First-principles data

- the gas-phase dissociative electron attachment e⁻ + Si(O)H2 → SiH2⁻ + O: B2GP-PLYP-D3(BJ)//ωB97X-D3(BJ) (remark: not checked against measurements) thermochemical onset at 0 K 5.28 eV
- loss of F⁻ from IrF2(NH2) on gas-phase electron attachment to leave neutral IrF(NH2): B2GP-PLYP-D3(BJ)//ωB97X-D3(BJ) (remark: not checked against measurements; a ground state's spin is unsure; spin-contaminated) thermochemical onset at 0 K 0.49 eV
- the gas-phase dissociative ionization e⁻ + CoF(OH) → CoF⁺ + OH + 2 e⁻: r²SCAN-D4//ωB97X-D3(BJ) (remark: not checked against measurements) thermochemical onset at 0 K 13.10 eV
- gas-phase ion-pair formation e⁻ + Nb(NtBu)(NEt2)3 → Nb(NtBu)(NEt2)2⁻ + NEt2⁺ (rearranged) + e⁻: B2GP-PLYP-D3(BJ)//ωB97X-D3(BJ) (remark: not checked against measurements) thermochemical onset at 0 K 8.41 eV
- gas-phase EI fragmentation pathway Si(O)HBr + e⁻ → SiOBr + H⁺ + 2e⁻: r²SCAN-D4//ωB97X-D3(BJ) (remark: not checked against measurements) thermochemical onset at 0 K 16.90 eV
- the gas-phase dissociative ionization e⁻ + CuCp(PMe3) → Cu(PMe3)⁺ + Cp + 2 e⁻: r²SCAN-D4//ωB97X-D3(BJ) (remark: not checked against measurements) thermochemical onset at 0 K 8.99 eV
- gas-phase dissociative electron attachment e⁻ + GaMeBr2 → GaMeBr + Br⁻: ωB97M-V//ωB97X-D3(BJ) (remark: not checked against measurements) thermochemical onset at 0 K 0.46 eV
- gas-phase dissociative ionization e⁻ + GaH3(NCMe) → GaH3⁺ (as loosely held pieces) + MeCN + 2 e⁻, NCMe: acetonitrile: PBE0-D3(BJ)//ωB97X-D3(BJ) (remark: not checked against measurements) thermochemical onset at 0 K 10.69 eV
- the gas-phase ion-pair formation e⁻ + Ir(CO)3 → Ir(CO)2⁻ + CO⁺ + e⁻: CCSD(T)//ωB97X-D3(BJ) (remark: not checked against measurements) thermochemical onset at 0 K 13.17 eV
- gas-phase dissociative ionization e⁻ + Si(OH)(OMe)2 → Si(OH)(OMe) + OCH3⁺ (rearranged) + 2 e⁻: B2GP-PLYP-D3(BJ)//ωB97X-D3(BJ) (remark: not checked against measurements) thermochemical onset at 0 K 10.04 eV
- the gas-phase dissociative electron attachment e⁻ + RuHF → RuF⁻ + H: B2GP-PLYP-D3(BJ)//ωB97X-D3(BJ) (remark: not checked against measurements; a ground state's spin is unsure) thermochemical onset at 0 K 1.31 eV
- the gas-phase dissociative ionization e⁻ + Mo(NtBu)2Br2 → Mo(NtBu)2Br⁺ + Br + 2 e⁻: B2GP-PLYP-D3(BJ)//ωB97X-D3(BJ) (remark: not checked against measurements) thermochemical onset at 0 K 10.81 eV
- gas-phase dissociative electron attachment e⁻ + InCl2(dmp) → InCl2 + dmp⁻, dmp: 3-dimethylaminopropyl: PBE0-D3(BJ)//ωB97X-D3(BJ) (remark: not checked against measurements) thermochemical onset at 0 K 3.50 eV
- gas-phase dipolar dissociation e⁻ + SeI → Se⁺ + I⁻ + e⁻: B2GP-PLYP-D3(BJ)//ωB97X-D3(BJ) (remark: not checked against measurements) thermochemical onset at 0 K 8.65 eV
- the gas-phase dissociative ionization e⁻ + SiEt3Cl → SiEt3⁺ + Cl + 2 e⁻: ωB97M-V//ωB97X-D3(BJ) (remark: not checked against measurements) thermochemical onset at 0 K 11.03 eV
- Te⁺ + H + 2e⁻ channel of gas-phase TeH electron ionization: PBE0-D3(BJ)//ωB97X-D3(BJ) (remark: not checked against measurements) thermochemical onset at 0 K 11.70 eV
- the gas-phase dissociative electron attachment e⁻ + MoF4(OH) → MoF4 + OH⁻: B2GP-PLYP-D3(BJ)//ωB97X-D3(BJ) (remark: not checked against measurements) thermochemical onset at 0 K 1.66 eV
- gas-phase DEA reaction SnBr4 + e⁻ → SnBr3⁻ + Br: ωB97M-V//ωB97X-D3(BJ) (remark: not checked against measurements) thermochemical onset at 0 K -1.13 eV
- electron-impact cracking of SbF2Br gas to SbF2⁺ + Br + 2e⁻: PBE0-D3(BJ)//ωB97X-D3(BJ) (remark: not checked against measurements) thermochemical onset at 0 K 11.76 eV
- loss of Br⁻ from TeBr3 on gas-phase electron attachment to leave neutral TeBr2: PBE0-D3(BJ)//ωB97X-D3(BJ) (remark: not checked against measurements) thermochemical onset at 0 K -1.96 eV
- gas-phase dissociative electron attachment e⁻ + GaCl2(NEt2) → GaCl(NEt2)⁻ + Cl: ωB97M-V//ωB97X-D3(BJ) (remark: not checked against measurements) thermochemical onset at 0 K 1.95 eV
- the gas-phase dissociative electron attachment e⁻ + n-C6H14 → nPr⁻ + nPr, parent molecule: hexane: B2GP-PLYP-D3(BJ)//ωB97X-D3(BJ) (remark: not checked against measurements) thermochemical onset at 0 K 3.76 eV
- gas-phase electron-impact dissociative ionization e + Al(O2CH)3 → Al(O2CH)2⁺ + O2CH + 2e: B2GP-PLYP-D3(BJ)//ωB97X-D3(BJ) (remark: not checked against measurements) thermochemical onset at 0 K 12.19 eV
- the gas-phase dissociative ionization e⁻ + CF3CH2CF3 → CF3CH2⁺ (rearranged) + CF3 + 2 e⁻, parent molecule: 1,1,1,3,3,3-hexafluoropropane: r²SCAN-D4//ωB97X-D3(BJ) thermochemical onset at 0 K 12.85 eV